{"formula": "wurtzite AlN", "sg": "P6₃mc", "case": "Sc incorporated on the Al sublattice adjacent to C incorporated on the N sublattice, charge 0, spin 1/2, about C3v symmetry, nucleus: Sc with 3 N at 2.04 to 2.05 Å and 1 C at 2.12 Å, part of the defect, 2.12 Å from the atom with the most spin", "xc": "HSE06", "remark": "not checked against measurements", "quadrupole coupling eQVzz/h of ⁴⁵Sc [MHz]": -27.1, "field-gradient asymmetry η": 0.00}